Relaxed structures from a DFT study of interstitial Cu at the Zn core of the 30° Shockley partial in ZnSe (F-43m)

They can include metastable forms and reference structures, such as a clean host or a free molecule. Learned potentials proposed many of the starting structures, and made any amorphous part.

The defect in the dipole's cell (CuSe288Zn288, net moment 1 μB), relaxed in r2SCAN:
577
Lattice="21.4935 -19.6491 0.9503 20.2659 19.6491 -1.1305 0 0 16.0278" pbc="T T T"
Se 11.007 9.368 -0.54
Zn 27.235 10.27 -0.52
Se 27.236 12.694 -0.481
Se 15.69 6.105 -0.382
Se 22.664 6.129 -0.355
Zn 24.952 6.977 -0.419
Se 17.988 9.379 -0.378
Se 24.937 9.414 -0.431
Zn 13.331 10.167 -0.439
Zn 20.3 10.206 -0.376
Se 13.358 12.641 -0.433
Se 20.314 12.659 -0.35
Zn 15.686 13.449 -0.357
Zn 22.63 13.498 -0.383
Zn 22.721 3.682 -0.279
Zn 18 6.921 -0.349
Se 22.666 15.945 -0.312
Zn 18.076 16.75 -0.261
Se 25.209 -0.433 -0.086
Zn 20.608 0.403 -0.094
Zn 27.463 0.409 -0.135
Zn 13.693 0.386 -0.036
Se 16.164 -3.695 0.146
Zn 18.451 -2.869 0.081
Zn 25.421 -2.887 0.112
Se 30.218 -3.633 0.212
Se 13.921 -6.967 0.332
Zn 30.19 -6.135 0.316
Zn 11.546 -2.865 0.29
Zn 9.291 -6.144 0.545
Se 9.272 -3.73 0.617
Zn 32.586 -2.963 0.585
Se 37.235 -3.734 0.674
Zn 4.724 -2.851 0.752
Se 39.697 -0.435 0.818
Se 4.805 -0.403 0.858
Zn 37.417 0.39 0.875
Zn 30.721 0.603 0.864
Se 32.874 -0.501 0.952
Zn 2.541 0.426 0.958
Zn 9.39 0.277 1.05
Se 37.579 2.848 1.079
Zn 5.122 3.673 1.195
Zn 33.077 3.825 1.28
Se 33.068 6.224 1.277
Se 9.816 2.758 1.365
Zn 7.519 6.891 1.397
Se 30.722 3.037 1.519
Se 12.165 6.038 1.533
Zn 28.394 7.051 1.461
Se 28.404 9.469 1.475
Zn 26.083 13.515 1.537
Zn 12.171 3.53 1.587
Zn 26.163 3.72 1.627
Se 26.128 6.157 1.581
Zn 14.478 6.874 1.609
Zn 21.486 6.944 1.646
Se 14.494 9.351 1.572
Se 21.466 9.393 1.625
Zn 16.812 10.173 1.623
Zn 23.771 10.23 1.581
Se 16.84 12.639 1.646
Se 23.773 12.67 1.611
Se 16.954 2.845 1.719
Se 23.899 2.856 1.732
Zn 19.248 3.664 1.738
Se 19.186 6.118 1.66
Zn 19.161 13.469 1.659
Se 19.212 15.927 1.734
Zn 21.539 16.773 1.706
Se 21.78 -0.423 1.928
Se 28.761 -0.388 1.853
Zn 17.146 0.395 1.911
Zn 24.055 0.411 1.905
Se 14.879 -0.429 1.97
Se 24.25 -16.769 2.111
Zn 19.647 -15.951 2.145
Se 19.63 -3.686 2.095
Se 26.65 -3.672 2.131
Zn 14.974 -2.871 2.138
Zn 21.929 -2.874 2.079
Se 19.701 -13.499 2.213
Se 26.659 -13.507 2.225
Zn 22.029 -12.675 2.192
Se 22.044 -10.218 2.211
Zn 24.368 -9.409 2.226
Se 17.386 -6.949 2.23
Se 24.36 -6.945 2.187
Zn 19.692 -6.133 2.179
Zn 26.681 -6.147 2.229
Zn 28.968 -2.863 2.153
Zn 15.128 -12.635 2.312
Se 29.018 -10.268 2.314
Se 15.106 -10.208 2.333
Zn 17.419 -9.388 2.253
Se 31.354 -6.964 2.342
Zn 12.751 -6.134 2.337
Se 12.705 -3.718 2.287
Zn 31.338 -9.454 2.398
Zn 10.458 -9.381 2.486
Se 10.447 -6.962 2.532
Zn 33.695 -6.213 2.523
Se 33.748 -3.737 2.604
Zn 8.133 -2.823 2.631
Se 5.827 -3.707 2.739
Zn 36.093 -2.92 2.684
Zn 40.862 0.411 2.831
Se 36.262 -0.45 2.878
Zn 6.015 0.367 2.868
Zn 34.012 0.434 2.949
Se 8.224 -0.465 2.98
Se 1.381 -0.417 2.954
Zn 36.481 3.716 3.097
Se 6.262 2.84 3.198
Se 34.162 2.872 3.209
Zn 31.915 7.035 3.306
Zn 8.663 3.5 3.382
Se 8.671 6.029 3.405
Se 29.586 6.263 3.453
Zn 10.987 6.867 3.514
Se 11.004 9.359 3.464
Zn 27.233 10.27 3.491
Se 27.235 12.694 3.527
Se 13.432 2.795 3.63
Zn 29.493 3.877 3.574
Se 15.687 6.098 3.622
Zn 24.952 6.975 3.59
Se 17.987 9.376 3.629
Se 24.937 9.413 3.577
Zn 13.328 10.159 3.569
Zn 20.299 10.205 3.63
Se 13.359 12.635 3.582
Zn 22.63 13.498 3.624
Se 27.314 2.883 3.654
Zn 15.725 3.633 3.696
Zn 22.721 3.685 3.725
Se 22.663 6.131 3.652
Zn 17.996 6.917 3.656
Se 20.314 12.658 3.657
Zn 15.687 13.447 3.651
Se 22.666 15.945 3.698
Zn 18.077 16.749 3.747
Zn 27.529 0.451 3.838
Se 20.438 2.851 3.754
Se 11.441 -0.513 3.858
Se 18.323 -0.421 3.933
Se 25.27 -0.422 3.909
Zn 20.602 0.403 3.915
Zn 13.65 0.322 3.976
Se 20.769 -16.782 4.139
Zn 23.108 -15.951 4.118
Se 23.127 -3.683 4.094
Zn 18.445 -2.868 4.088
Zn 25.437 -2.882 4.112
Se 23.172 -13.492 4.192
Zn 18.572 -12.665 4.227
Zn 25.508 -12.686 4.222
Se 18.571 -10.219 4.25
Se 25.53 -10.218 4.234
Zn 20.888 -9.401 4.216
Se 20.867 -6.948 4.185
Se 27.867 -6.944 4.248
Zn 16.214 -6.126 4.234
Zn 23.18 -6.142 4.183
Se 16.156 -3.688 4.15
Se 30.205 -3.624 4.216
Se 16.25 -13.494 4.295
Zn 13.944 -9.386 4.346
Zn 27.862 -9.425 4.298
Se 13.916 -6.96 4.335
Zn 30.19 -6.128 4.322
Zn 11.563 -2.845 4.329
Se 11.627 -10.196 4.473
Zn 9.286 -6.129 4.556
Se 9.271 -3.722 4.615
Zn 32.556 -2.933 4.591
Se 37.236 -3.735 4.683
Zn 4.724 -2.852 4.762
Se 39.701 -0.437 4.827
Se 4.805 -0.403 4.881
Se 32.785 -0.437 4.913
Zn 37.428 0.404 4.891
Zn 2.541 0.424 4.971
Se 37.587 2.856 5.082
Zn 5.111 3.678 5.187
Zn 33.09 3.794 5.225
Se 33.067 6.208 5.287
Zn 30.744 0.655 5.37
Se 9.896 2.764 5.438
Zn 7.513 6.906 5.373
Se 30.763 3.024 5.465
Se 12.183 6.083 5.538
Zn 28.401 7.046 5.476
Se 28.404 9.463 5.481
Zn 26.089 13.522 5.542
Zn 12.204 3.6 5.585
Se 26.129 6.156 5.589
Zn 14.5 6.892 5.615
Se 14.501 9.364 5.581
Se 21.466 9.394 5.632
Zn 16.819 10.18 5.63
Zn 23.771 10.233 5.587
Se 23.778 12.675 5.618
Se 16.948 2.845 5.722
Se 23.891 2.852 5.739
Zn 19.243 3.665 5.742
Zn 26.147 3.721 5.658
Se 19.183 6.118 5.667
Zn 21.484 6.945 5.654
Se 16.842 12.644 5.654
Zn 19.163 13.471 5.667
Se 19.211 15.928 5.742
Zn 21.537 16.774 5.714
Zn 10.273 0.277 5.766
Se 21.792 -0.423 5.926
Se 28.706 -0.414 5.895
Zn 17.145 0.397 5.923
Zn 24.074 0.406 5.894
Se 14.88 -0.433 5.987
Se 24.244 -16.769 6.119
Se 19.632 -3.686 6.097
Se 26.644 -3.678 6.143
Zn 21.931 -2.874 6.082
Zn 19.646 -15.948 6.152
Se 19.705 -13.497 6.222
Se 26.656 -13.502 6.226
Zn 22.031 -12.674 6.201
Se 22.045 -10.218 6.219
Zn 24.368 -9.411 6.234
Se 17.386 -6.95 6.233
Se 24.358 -6.947 6.196
Zn 26.679 -6.154 6.24
Zn 19.692 -6.134 6.184
Zn 14.983 -2.871 6.156
Zn 28.967 -2.902 6.18
Zn 15.125 -12.641 6.309
Se 29.017 -10.257 6.311
Se 15.104 -10.212 6.337
Zn 17.417 -9.39 6.258
Se 31.354 -6.96 6.347
Se 12.716 -3.732 6.305
Zn 31.341 -9.452 6.402
Zn 12.753 -6.149 6.352
Zn 10.458 -9.386 6.494
Se 10.446 -6.968 6.536
Zn 33.691 -6.195 6.526
Se 33.736 -3.713 6.6
Zn 8.164 -2.856 6.65
Se 5.843 -3.696 6.746
Zn 36.088 -2.915 6.688
Zn 40.857 0.413 6.842
Se 8.213 -0.437 6.907
Se 36.237 -0.445 6.875
Zn 5.982 0.442 6.876
Zn 33.991 0.447 6.933
Se 1.373 -0.417 6.963
Zn 36.478 3.71 7.096
Se 6.274 2.883 7.195
Se 34.151 2.88 7.206
Zn 31.906 7.025 7.308
Zn 8.673 3.619 7.369
Se 8.665 6.1 7.398
Zn 29.55 3.821 7.474
Se 29.587 6.231 7.455
Zn 11 6.88 7.528
Se 11.007 9.371 7.473
Zn 27.232 10.273 7.494
Se 27.235 12.696 7.533
Se 13.443 2.825 7.635
Se 15.69 6.105 7.633
Zn 24.95 6.977 7.595
Se 17.989 9.378 7.636
Se 24.936 9.414 7.583
Zn 13.33 10.171 7.576
Zn 20.301 10.205 7.638
Se 13.357 12.648 7.584
Zn 22.631 13.498 7.631
Se 27.33 2.885 7.66
Zn 15.746 3.643 7.71
Zn 22.714 3.684 7.733
Se 22.662 6.13 7.658
Zn 18 6.92 7.665
Se 20.316 12.658 7.664
Zn 15.686 13.453 7.657
Se 22.668 15.945 7.702
Se 20.432 2.849 7.758
Zn 18.074 16.752 7.753
Se 11.45 -0.466 7.937
Se 18.332 -0.423 7.936
Se 25.244 -0.429 7.921
Zn 20.611 0.402 7.914
Zn 27.489 0.456 7.876
Zn 13.692 0.386 7.979
Se 20.77 -16.781 8.148
Zn 23.108 -15.951 8.129
Se 23.121 -3.686 8.101
Zn 18.451 -2.87 8.094
Zn 25.43 -2.887 8.125
Se 23.175 -13.492 8.201
Zn 18.567 -12.667 8.232
Zn 25.513 -12.691 8.231
Se 25.531 -10.222 8.243
Zn 20.885 -9.402 8.222
Se 20.863 -6.95 8.191
Zn 16.216 -6.133 8.24
Zn 23.176 -6.144 8.19
Se 16.165 -3.696 8.159
Se 30.204 -3.633 8.235
Se 16.247 -13.497 8.298
Se 18.568 -10.22 8.256
Zn 27.865 -9.438 8.31
Se 13.92 -6.97 8.346
Se 27.866 -6.953 8.258
Zn 30.189 -6.137 8.332
Zn 11.545 -2.865 8.304
Zn 13.943 -9.396 8.353
Se 11.626 -10.203 8.48
Zn 9.29 -6.144 8.559
Se 9.272 -3.73 8.631
Zn 32.555 -2.926 8.601
Se 37.231 -3.73 8.688
Zn 4.725 -2.85 8.766
Se 39.684 -0.434 8.833
Se 4.807 -0.402 8.873
Se 32.767 -0.429 8.911
Zn 37.405 0.403 8.895
Zn 2.544 0.426 8.973
Zn 9.39 0.277 9.065
Se 37.58 2.855 9.088
Zn 5.124 3.673 9.209
Zn 33.086 3.789 9.228
Se 33.065 6.204 9.291
Se 9.816 2.759 9.379
Zn 7.519 6.891 9.411
Zn 30.735 0.653 9.451
Se 30.755 3.023 9.454
Se 12.165 6.039 9.546
Zn 28.401 7.047 9.462
Se 28.404 9.465 9.482
Zn 12.171 3.53 9.601
Se 26.128 6.159 9.593
Zn 14.478 6.874 9.623
Se 14.494 9.351 9.585
Se 21.466 9.391 9.639
Zn 16.812 10.174 9.637
Zn 23.77 10.229 9.595
Se 23.773 12.669 9.626
Zn 26.083 13.516 9.551
Se 16.954 2.844 9.733
Se 23.887 2.852 9.743
Zn 26.143 3.723 9.654
Se 19.186 6.117 9.674
Zn 21.486 6.943 9.661
Se 16.841 12.639 9.657
Zn 19.162 13.469 9.672
Se 19.213 15.927 9.745
Zn 21.54 16.773 9.719
Zn 19.248 3.663 9.753
Se 21.781 -0.425 9.935
Se 28.69 -0.423 9.903
Zn 17.146 0.394 9.922
Zn 24.058 0.406 9.909
Se 14.88 -0.43 9.982
Se 24.252 -16.769 10.126
Se 19.629 -3.688 10.107
Zn 21.928 -2.876 10.091
Zn 19.64 -15.95 10.156
Se 19.701 -13.498 10.227
Se 26.66 -13.507 10.239
Zn 22.028 -12.676 10.206
Se 22.042 -10.219 10.225
Zn 24.366 -9.413 10.24
Se 17.385 -6.952 10.243
Se 24.355 -6.949 10.202
Zn 26.676 -6.156 10.247
Zn 19.69 -6.135 10.192
Se 26.638 -3.681 10.152
Zn 14.974 -2.872 10.151
Zn 28.963 -2.909 10.2
Zn 15.122 -12.643 10.31
Se 29.019 -10.267 10.327
Se 15.104 -10.214 10.346
Zn 17.416 -9.392 10.264
Se 12.704 -3.719 10.3
Zn 31.339 -9.452 10.412
Se 31.353 -6.962 10.357
Zn 12.75 -6.135 10.35
Zn 10.459 -9.384 10.498
Se 10.446 -6.965 10.546
Zn 33.688 -6.19 10.532
Se 33.73 -3.709 10.608
Zn 8.134 -2.823 10.645
Zn 36.082 -2.914 10.693
Se 5.828 -3.707 10.753
Zn 40.861 0.411 10.839
Se 36.218 -0.444 10.882
Zn 6.016 0.368 10.883
Se 8.226 -0.464 10.995
Se 1.38 -0.417 10.966
Zn 33.958 0.428 10.966
Zn 36.466 3.712 11.095
Se 6.262 2.84 11.213
Se 34.146 2.87 11.208
Zn 31.914 7.028 11.31
Zn 8.664 3.5 11.396
Zn 29.484 3.869 11.378
Se 8.671 6.029 11.418
Se 29.583 6.261 11.457
Zn 10.987 6.867 11.527
Se 11.004 9.359 11.477
Zn 27.234 10.269 11.5
Se 27.236 12.692 11.539
Se 13.432 2.795 11.644
Se 15.688 6.098 11.636
Zn 24.952 6.974 11.603
Se 17.987 9.376 11.642
Se 24.937 9.412 11.591
Zn 13.327 10.163 11.578
Zn 20.299 10.204 11.645
Se 13.358 12.639 11.584
Zn 22.63 13.497 11.638
Se 27.312 2.883 11.662
Zn 15.725 3.632 11.711
Zn 22.722 3.683 11.745
Se 22.663 6.129 11.666
Zn 17.997 6.916 11.67
Se 20.314 12.657 11.671
Zn 15.686 13.448 11.66
Se 22.666 15.944 11.711
Se 20.438 2.85 11.769
Zn 18.076 16.75 11.756
Se 11.442 -0.513 11.872
Se 18.322 -0.423 11.944
Se 25.237 -0.427 11.927
Zn 20.601 0.402 11.923
Zn 27.492 0.453 11.876
Zn 13.651 0.321 11.99
Se 20.769 -16.782 12.15
Zn 23.108 -15.952 12.132
Se 23.118 -3.688 12.109
Zn 18.444 -2.869 12.1
Zn 25.425 -2.886 12.134
Se 23.171 -13.493 12.206
Zn 18.567 -12.668 12.237
Zn 25.507 -12.688 12.236
Se 25.528 -10.221 12.248
Zn 20.884 -9.404 12.229
Se 20.862 -6.952 12.199
Zn 16.213 -6.127 12.247
Zn 23.175 -6.146 12.198
Se 16.155 -3.69 12.163
Se 30.206 -3.635 12.245
Se 16.244 -13.497 12.302
Se 18.567 -10.222 12.263
Zn 27.861 -9.43 12.313
Se 13.915 -6.962 12.348
Se 27.865 -6.949 12.264
Zn 30.188 -6.133 12.34
Zn 11.563 -2.845 12.342
Zn 13.942 -9.388 12.356
Se 11.627 -10.2 12.486
Zn 9.286 -6.13 12.569
Se 9.272 -3.723 12.629
Zn 32.557 -2.893 12.611
Se 37.235 -3.735 12.686
Zn 4.724 -2.852 12.777
Se 39.695 -0.435 12.831
Se 4.805 -0.404 12.895
Se 32.702 -0.421 12.924
Zn 37.416 0.391 12.885
Zn 2.541 0.424 12.983
Se 37.578 2.851 13.083
Zn 5.111 3.677 13.202
Zn 33.054 3.797 13.196
Se 33.063 6.208 13.302
Se 30.691 3.057 13.402
Zn 7.513 6.904 13.387
Se 9.897 2.764 13.452
Zn 28.396 7.044 13.478
Se 28.404 9.463 13.49
Zn 12.204 3.6 13.599
Se 12.183 6.082 13.552
Se 26.128 6.155 13.603
Zn 14.499 6.893 13.627
Se 14.5 9.365 13.591
Se 21.467 9.394 13.646
Zn 16.818 10.181 13.643
Zn 23.772 10.233 13.601
Se 23.778 12.675 13.632
Zn 26.09 13.52 13.556
Se 16.95 2.845 13.737
Zn 26.164 3.719 13.683
Se 19.184 6.118 13.681
Zn 21.485 6.945 13.668
Se 16.841 12.644 13.665
Zn 19.162 13.472 13.679
Zn 21.536 16.774 13.726
Zn 10.273 0.276 13.78
Se 23.9 2.854 13.754
Zn 19.245 3.664 13.758
Se 19.209 15.929 13.753
Se 21.777 -0.425 13.941
Se 28.634 -0.44 13.899
Zn 17.146 0.397 13.937
Zn 24.054 0.408 13.913
Se 14.882 -0.433 14.001
Zn 30.758 0.628 13.995
Se 24.244 -16.77 14.133
Se 19.627 -3.688 14.112
Zn 21.926 -2.876 14.098
Zn 19.646 -15.95 14.16
Se 19.7 -13.499 14.234
Se 26.655 -13.504 14.24
Zn 22.029 -12.678 14.214
Se 22.041 -10.221 14.233
Zn 24.365 -9.417 14.248
Se 17.384 -6.951 14.247
Se 24.352 -6.954 14.21
Zn 19.69 -6.135 14.198
Se 26.628 -3.693 14.16
Zn 14.983 -2.871 14.17
Zn 28.948 -2.904 14.197
Zn 15.117 -12.639 14.306
Se 29.017 -10.26 14.326
Zn 17.416 -9.391 14.269
Zn 26.672 -6.164 14.255
Se 12.716 -3.732 14.319
Se 15.103 -10.211 14.35
Zn 31.341 -9.456 14.417
Se 31.356 -6.966 14.362
Zn 12.753 -6.149 14.365
Zn 10.458 -9.386 14.504
Se 10.446 -6.968 14.549
Zn 33.693 -6.202 14.533
Se 33.748 -3.726 14.599
Zn 8.164 -2.856 14.664
Zn 36.097 -2.925 14.698
Se 5.843 -3.697 14.76
Zn 40.855 0.412 14.848
Se 36.264 -0.456 14.879
Se 8.213 -0.438 14.921
Zn 33.984 0.335 14.925
Zn 5.981 0.442 14.891
Se 1.372 -0.416 14.974
Zn 36.58 3.756 15.108
Se 34.163 2.848 15.208
Se 6.274 2.882 15.21
Zn 31.905 7.036 15.316
Zn 8.672 3.618 15.383
Se 8.665 6.099 15.413
Cu 31.806 2.299 15.474
Zn 29.535 3.879 15.509
Se 29.58 6.272 15.474
Zn 11 6.878 15.542
Se 13.444 2.825 15.649
Se 27.346 2.865 15.674
Zn 15.746 3.643 15.724
Se 20.437 2.851 15.774
Se 11.451 -0.466 15.951
Se 18.33 -0.423 15.953
Zn 23.107 -15.951 16.142
Se 23.114 -3.69 16.116
Se 20.766 -16.782 16.158
Se 23.173 -13.493 16.214
Zn 18.574 -12.66 16.245
Zn 25.512 -12.691 16.245
Zn 20.886 -9.402 16.236
Se 20.861 -6.951 16.206
Zn 23.173 -6.147 16.205
Se 16.241 -13.477 16.31
Se 18.567 -10.217 16.27
Se 25.53 -10.223 16.257
Zn 27.865 -9.439 16.324
Se 27.868 -6.954 16.271
Zn 16.217 -6.131 16.255
Zn 13.945 -9.392 16.366
Se 11.628 -10.195 16.494
